Computed values

Sr3PdGa10O20 [C2/m] by r²SCAN -> B/G 2.13, speed of sound (longitudinal) 5.81 km/s, sound velocity vT (shear mode) 3.12 km/s, average speed of sound 3.49 km/s, TD 443 K, glass limit of κ_lat 1.2 W/(m·K)
Ir2CuSn4 [R-3m] by r²SCAN (remark: metallic, and in good metals electrons carry most of the heat) -> B/G 2.92, speed of sound (longitudinal) 3.95 km/s, sound velocity vT (shear mode) 1.92 km/s, average speed of sound 2.15 km/s, TD 235 K, glass limit of κ_lat 0.58 W/(m·K)
Al3 Au1 La3 [C2/m, no. 12] by r²SCAN (remark: metallic, and in good metals electrons carry most of the heat) -> B/G 2.48, speed of sound (longitudinal) 3.56 km/s, sound velocity vT (shear mode) 1.82 km/s, average speed of sound 2.04 km/s, TD 203 K, glass limit of κ_lat 0.45 W/(m·K)
Au2 Ca7 Rh2 [Imm2, no. 44] by r²SCAN (remark: metallic, and in good metals electrons carry most of the heat) -> B/G 2.20, speed of sound (longitudinal) 3.73 km/s, sound velocity vT (shear mode) 1.99 km/s, average speed of sound 2.22 km/s, TD 222 K, glass limit of κ_lat 0.48 W/(m·K)
Ca3Mg2Pt3In [Amm2] by r²SCAN (remark: metallic, and in good metals electrons carry most of the heat) -> B/G 2.32, speed of sound (longitudinal) 3.94 km/s, sound velocity vT (shear mode) 2.06 km/s, average speed of sound 2.31 km/s, TD 246 K, glass limit of κ_lat 0.57 W/(m·K)
NH4VO2(HPO4) [Pca21] by r2SCAN+rVV10 -> B/G 2.23, speed of sound (longitudinal) 4.96 km/s, sound velocity vT (shear mode) 2.63 km/s, average speed of sound 2.94 km/s, TD 414 K, glass limit of κ_lat 1.3 W/(m·K)
LaFeAl4 [Pmma] by r²SCAN (remark: metallic, and in good metals electrons carry most of the heat) -> B/G 1.37, speed of sound (longitudinal) 5.91 km/s, sound velocity vT (shear mode) 3.59 km/s, average speed of sound 3.97 km/s, TD 447 K, glass limit of κ_lat 1.0 W/(m·K)
ordered Hf0.5Zr0.5O2 [Cmmm, no. 65] by r²SCAN -> B/G 2.12, speed of sound (longitudinal) 7.02 km/s, sound velocity vT (shear mode) 3.78 km/s, average speed of sound 4.21 km/s, TD 538 K, glass limit of κ_lat 1.5 W/(m·K)
Ca3 Li1 O6 Sb1 [R-3c, no. 167] by r²SCAN -> B/G 1.76, speed of sound (longitudinal) 6.48 km/s, sound velocity vT (shear mode) 3.68 km/s, average speed of sound 4.09 km/s, TD 525 K, glass limit of κ_lat 1.4 W/(m·K)
VS3O9 [Cc] by r2SCAN+U -> B/G 2.64, speed of sound (longitudinal) 4.23 km/s, sound velocity vT (shear mode) 2.12 km/s, average speed of sound 2.38 km/s, TD 295 K, glass limit of κ_lat 0.82 W/(m·K)
C4 Ca1 La1 [C2/m, no. 12] by r²SCAN (remark: metallic, and in good metals electrons carry most of the heat) -> B/G 2.14, speed of sound (longitudinal) 5.69 km/s, sound velocity vT (shear mode) 3.05 km/s, average speed of sound 3.41 km/s, TD 399 K, glass limit of κ_lat 1.0 W/(m·K)
Mg2Zr4CN [P-3m1] by r²SCAN (remark: metallic, and in good metals electrons carry most of the heat) -> B/G 1.87, speed of sound (longitudinal) 5.91 km/s, sound velocity vT (shear mode) 3.30 km/s, average speed of sound 3.68 km/s, TD 413 K, glass limit of κ_lat 0.99 W/(m·K)